Simulation summary

Formula	System	Theory	Remark	Result
C_O near the a-SiO2/a-InGaZnO4 interface	6.7 Å into the a-InGaZnO4 from interface 2	hybrid DFT (HSE06)	one site in one model; one charge is only metastable; includes a wider rearrangement of the stack; an unsure charge correction; its depth differs with its charge; this method missed its lab check	trap energy E_T − E_V for the +6/+5 transition, with respect to the a-InGaZnO4 valence band 4.84 eV
missing O atom with Cl added, near the boundary of amorphous HfO2 on amorphous InGaZnO4	5.7 Å into the a-HfO2 from interface 1	TASK	one site in one model; a metastable level in HSE06; the passivant doesn't stay bonded at the defect; the defect moves or rebonds away from this site; includes a wider rearrangement of the stack; its depth differs with its charge; the same calculation in HSE06 missed its lab check	trap energy E_T − E_V for the +3/+2 transition, with respect to the a-InGaZnO4 valence band 0.86 eV